a collision-limit estimate on CCSD(T)//PBE0-D3(BJ) gives the gas-phase reaction SePh2 → SePh + Ph (remark: not checked against measurements) a log10 of an upper bound on the high-pressure rate constant in s⁻¹ (200 °C) of -14.8, a log10 of an upper bound on the high-pressure rate constant in s⁻¹ (300 °C) of -8.9 and a log10 of an upper bound on the high-pressure rate constant in s⁻¹ (400 °C) of -4.7. a collision-limit estimate on PBE0-D3(BJ) gives the gas-phase reaction RhCp(CO)(PF3) → RhCp(CO) + PF3 (remark: not checked against measurements; a ground state's spin is unsure) a log10 of an upper bound on the high-pressure rate constant in s⁻¹ (200 °C) of -7.2, a log10 of an upper bound on the high-pressure rate constant in s⁻¹ (300 °C) of -2.6 and a log10 of an upper bound on the high-pressure rate constant in s⁻¹ (400 °C) of 0.6. a collision-limit estimate on PBE0-D3(BJ) gives the gas-phase reaction ZnMe → Zn + Me (remark: not checked against measurements) a log10 of an upper bound on the high-pressure rate constant in s⁻¹ (200 °C) of 7.1, a log10 of an upper bound on the high-pressure rate constant in s⁻¹ (300 °C) of 8.6 and a log10 of an upper bound on the high-pressure rate constant in s⁻¹ (400 °C) of 9.6. a collision-limit estimate on ωB97M-V//PBE0-D3(BJ) predicts that the gas-phase reaction Rh(allyl)(CO)2 → Rh(allyl)(CO) + CO (remark: not checked against measurements) has a log10 of an upper bound on the high-pressure rate constant in s⁻¹ (200 °C) of -1.3, a log10 of an upper bound on the high-pressure rate constant in s⁻¹ (300 °C) of 2.1 and a log10 of an upper bound on the high-pressure rate constant in s⁻¹ (400 °C) of 4.5.